Calculated properties

Heusler Ni2MnSn in Fm-3m, (110) surface, 8.4 Å film | PBEsol | net magnetic moment μ 1.06 μ_B/atom
V2MnGaO6 in R3 | LDA | net magnetic moment μ 0.80 μ_B/atom
Fe2Ni3, (100)-oriented film, about 7 Å thick ({211} on the underlying cubic axes), with Pd for the outermost Ni | r2SCAN | net magnetic moment μ 1.57 μ_B/atom
Cr2MoS6 in C2/m, 2D sheet, 2 layers | r2SCAN | net magnetic moment μ 0.33 μ_B/atom
CoPd in P-6m2, (11-20) facet, 5.3 Å film | PBE | net magnetic moment μ 1.15 μ_B/atom
Ge2WCrTe6 in R3, 2D sheet, 1 layer | PBE+D3(BJ) (remark: doubtful) | net magnetic moment μ 0.27 μ_B/atom
FeCo5 in P-6m2, (11-20) facet, 3.7 Å film | PBEsol | net magnetic moment μ 1.99 μ_B/atom
MnFeGa2F10 in C2/m | r2SCAN+rVV10 | net magnetic moment μ 0.64 μ_B/atom
Ti3InO6 in R3 | RPBE | net magnetic moment μ 0.30 μ_B/atom
Eu2Cl3F in Pn-3m | PBEsol | net magnetic moment μ 2.33 μ_B/atom
Rh2Co4Ni in Imm2, (100) surface, 3.9 Å film | PBE | net magnetic moment μ 1.45 μ_B/atom
NiCu, (100) film, about 8 Å thick ({111} on the underlying cubic axes) | WC | net magnetic moment μ 0.13 μ_B/atom